SrSiVBiO8 (P3) | PBEsol | relative permittivity ε_r (electronic contribution, averaged over directions): 4.931 | n_avg (long-wavelength limit, mean over directions): 2.221
Ga3AlB3N7 (R3m) | EV93 | relative permittivity ε_r (electronic contribution, averaged over directions): 5.174 | n_avg (long-wavelength limit, mean over directions): 2.275
AgCs4Cu3O4 (No. 42) | PBEsol (remark: doubtful) | relative permittivity ε_r (electronic contribution, averaged over directions): 4.144 | n_avg (long-wavelength limit, mean over directions): 2.036
BaCuO4 (No. 2) | GAM (remark: doubtful) | relative permittivity ε_r (electronic contribution, averaged over directions): 7.096 | n_avg (long-wavelength limit, mean over directions): 2.664